Computed values

With r2SCAN, we obtain for the SrPdAu4(21-30) surface in P-6m2, #187 an E_surf of 1.02 J/m2.